## GeHfO₆V (P4₂nm, No. 102)
r²SCAN+U results
mean Bader basin volume (Hf): 9.8 Å³
mean Bader basin volume (Ge): 6.2 Å³
mean Bader basin volume (V): 7.0 Å³
mean Bader basin volume (O): 12.0 Å³

## CaSn(H2PO2)6 (R-3)
r²SCAN+rVV10 results
mean Bader basin volume (Ca): 12.0 Å³
mean Bader basin volume (Sn): 9.5 Å³
mean Bader basin volume (H): 9.7 Å³
mean Bader basin volume (P): 4.8 Å³
mean Bader basin volume (O): 17.5 Å³